Calculated properties

Within AM05, NbZrTi2O8 (I-4m2, No. 119) is found to have a density of states within about 0.4 eV of the Fermi level of 0.286 states/eV per atom, a spin polarisation near the Fermi level of 8.54 % and a largest spin moment on one atom of 0.119 μB.

Within r²SCAN, Ga2AlN2P (P3m1, No. 156) (-0.75% biaxial strain in the (0001) plane) is found to have a density of states within about 0.4 eV of the Fermi level of 0.053 states/eV per atom, an energy relative to the unstrained cell of 1.412 meV/atom and a mean in-plane stress, positive in tension of -2.272 GPa.